r²SCAN+rVV10 predicts that monoclinic ordered Ba3BiSb0.5P0.5 (P21/c, #14) has an electron density of states mass of 0.22 m_e, an effective density of conduction states at 300 K of 2.6e+18 per cm³, a distance to the next conduction band of 0.57 eV, a hole mass of 2.9 m_e, a hole density of states mass of 6.6 m_e and an effective density of valence states at 300 K of 4.3e+20 per cm³.
r²SCAN+U predicts that monoclinic La3BiMn8O20 (Pm, #6) has a nearest neighbours (Mn–O) of 1.87 Å, a nearest neighbours (Bi–O) of 2.35 Å and a nearest neighbours (La–O) of 2.39 Å.
r2SCAN gives hexagonal ScAuSi (P63mc, #186) an absorption of a small sphere in water (400 to 700 nm) of 9.5 μm²/μm³ and an absorption of a small sphere in water (700 to 1350 nm) of 2.5 μm²/μm³.
r2SCAN predicts that monoclinic NaBaB5O9 (P21/c, #14) has an electron mass (along c) of 0.62 m_e, an electron mass (along b) of 0.65 m_e and an electron mass (normal to the bc plane) of 1.1 m_e.